CCSD(T)//PBE0-D3(BJ) gives the gas-phase reaction InH2(OSiMe3) → InH + SiMe3(OH) (remark: not checked against measurements) an enthalpy change of the reaction at 298 K of 50.0 kJ mol⁻¹. transition-state theory on r²SCAN+rVV10 gives tetrakis(dimethylamido)hafnium adsorbed on a full inhibitor layer of (3-aminopropyl)triethoxysilane (bound by APTES + H* → SiC7H18NO2* + C2H6O; 1.4 per nm²) on amorphous SiO2 with 4.1 OH per nm² (1.45 nm² cell) (remark: not checked against measurements; one patch of a glass that a learned potential made; the slab has a lower form; with estimated vibrations) an Arrhenius desorption activation energy of the intact molecule at 250 °C of 0.63 eV, a log10 of the frequency factor for molecular desorption in s⁻¹ at 250 °C of 19.1, a log10(k$_{des}$/s⁻¹) for molecular desorption at 150 °C of 11.5 and a log10(k$_{des}$/s⁻¹) for molecular desorption at 250 °C of 13.0.